Calculated properties

Within SevenNet-0 (machine-learned potential), bcc nickel (under 4.5 GPa pressure) is found to have an enthalpy referenced to the hcp (A3) phase of 71.19 meV atom⁻¹.
bcc copper (under 9 GPa pressure) was studied in rSCAN (remark: doubtful: it includes the strain energy of another functional's geometry), where its enthalpy referenced to the hcp (A3) phase equals 28.56 meV atom⁻¹.